Computed values

We ran r2SCAN molecular dynamics on the O primary knock-on atom (PKA) in InGaZnO₄ (layered structure with Ga/Zn ordering, lattice parameters b < a < c, bonded to 2 Ga and 2 Zn, 182-atom cell, 0 K, knock-on direction [-0.03 -1 -0.16], 44° away from the nearest bond direction, path passing 0.7 Å from the Ga atom 3.9 Å ahead, one trajectory after a 17.2 eV recoil) (remark: may be off, as a trajectory didn't conserve energy well) and found that its time of maximum E_pot is 105.5 fs, its PKA displacement at the potential energy maximum is 4.35 angstrom, its minimum Ga–Ga distance reached in the cell is 2.97 angstrom, its minimum Ga–In distance reached in the cell is 3.18 angstrom, its minimum Ga–O distance reached in the cell is 1.66 angstrom and its minimum Ga–Zn distance reached in the cell is 2.50 angstrom.
We ran r2SCAN molecular dynamics on the W primary knock-on atom (PKA) in WSe₂ (2H polytype, 6-fold Se-coordinated, 150-atom supercell at 0 K, r2SCAN+rVV10 lattice constants, recoil ~3° off a bond axis, pointing towards that neighbour, 3° from the nearest bond direction, 131° from the c axis, impact parameter 0.1 Å to the Se atom 2.5 Å ahead, single trajectory at a 17.2 eV recoil) and found that its time of maximum E_pot is 111.9 fs, its PKA displacement at the potential energy maximum is 1.60 angstrom, its minimum Se–Se distance reached in the cell is 2.12 angstrom, its minimum Se–W distance reached in the cell is 1.90 angstrom and its minimum W–W distance reached in the cell is 2.49 angstrom.
When a recoiling Al atom in AlAs (F-43m) (bonded to 4 As, 144-atom cell at 0 K, kicked along [0.34 0.92 -1], 49° from pointing at a bonded neighbour, on a line that passes 1.0 Å from the Al atom 3.9 Å ahead, one trajectory after a recoil of 9.95 eV) is calculated with r2SCAN molecular dynamics, the time of maximum E_pot is 139.2 fs, the PKA displacement at the potential energy maximum is 4.82 angstrom, the minimum Al–Al distance reached in the cell is 2.46 angstrom, the minimum Al–As distance reached in the cell is 2.02 angstrom and the minimum As–As distance reached in the cell is 3.21 angstrom.
When the O primary knock-on atom (PKA) in HfO₂ (baddeleyite-type monoclinic cell, a < b < c, β = 99°, recoil atom bonded to 4 Hf, 192-atom supercell at 0 K, PKA direction [1 0.58 -0.25], 31° off the direction to a bonded neighbour, impact parameter 1.0 Å to the O atom 2.8 Å ahead, single trajectory, PKA energy 35.7 eV) is calculated with r2SCAN molecular dynamics, the time of maximum E_pot is 43.6 fs, the PKA displacement at the potential energy maximum is 4.49 angstrom, the minimum Hf–Hf distance reached in the cell is 2.85 angstrom, the minimum Hf–O distance reached in the cell is 1.41 angstrom and the minimum O–O distance reached in the cell is 1.40 angstrom.
We ran r2SCAN molecular dynamics on a recoiling F atom in AlF3 (α-AlF3 structure, bonded to 2 Al, 176-atom cell at 0 K, kicked about 3° off [11-20], 39° from pointing at a bonded neighbour, on a line that passes 0.2 Å from the F atom 4.8 Å ahead, one trajectory after a recoil of 22.6 eV) and found that its time of maximum E_pot is 54.6 fs, its PKA displacement at the potential energy maximum is 2.94 angstrom, its minimum Al–Al distance reached in the cell is 3.06 angstrom, its minimum Al–F distance reached in the cell is 1.33 angstrom and its minimum F–F distance reached in the cell is 1.53 angstrom.